WMo₃CrC₅ in Amm2; PBEsol; N(E) within ~0.4 eV of EF: 0.244 states/eV per atom
Au₂Ag₃In₂(100) in C2/m, film thickness 9.6 Å; PET-MAD-S 1.6 (machine-learned potential); specific surface energy: 0.78 J/m^2
PbCd₇S₈ in Amm2, As_S center (site 3 of 4), 3.12% As doping; HSE06; computed maximum gap around the Fermi energy: 0.723 eV; computed HOMO-LUMO energy gap ΔEHL: 0.723 eV; total spin moment ms of the cell: 1 μB; maximum local spin moment: 0.168 μB
ordered W₀.₅Mo₀.₅Ge₂(110) in P4/mmm, film thickness 11.7 Å; r²SCAN+SOC (remark: doubtful: it includes the strain energy of another functional's geometry); specific surface energy: 1.82 J/m^2
Sr₃NbAl₂O₉ in P3̄m1, neutral Nb_Al center, supercell of 45 atoms; r2SCAN; mean radial shift ⟨Δr⟩ of the defect's first neighbours (negative if inward): 0.045 angstrom; largest displacement magnitude among host-lattice atoms: 0.129 angstrom
Sr₂TlInI₆ in R3, neutral V_Sr center (site 2 of 2), 30-atom simulation cell, with respect to the elemental phases; PET-OMat-S (machine-learned potential); formation energy: 4.93 eV
MoRh₂Zn(110) in P4/mmm, film thickness 3.9 Å; r2SCAN; mean nearest-neighbour distance: 2.560 angstrom; separation of the film's two opposite outermost atomic planes: 2.129 angstrom; minimum distance between any two atoms: 2.536 angstrom
Sc₃CuAl₂(101) in P4/mmm, film thickness 9.2 Å; PBEsol; workfunction: 3.65 eV
TaCoNi in I4mm; PET-OMat-S (machine-learned potential); lowest q = 0 optical phonon frequency ν_opt (minus sign if imaginary): 170.6 1/cm
TaRuCu₂ in I4/mmm; PET-MAD-S 1.6 (machine-learned potential); bulk modulus: 189 GPa
In3GaP2Sb2 in R3m, (11-20) surface, 8.6 Å film; PBEsol; specific surface energy: 0.50 J/m^2
MgHf₂C in R3̄m; r2SCAN; lattice constant a: 3.274 angstrom; unit-cell parameter c: 23.29 angstrom; volumetric mass density: 9.062 g/cc; mean nearest-neighbour distance: 2.506 angstrom; minimum distance between any two atoms: 2.258 angstrom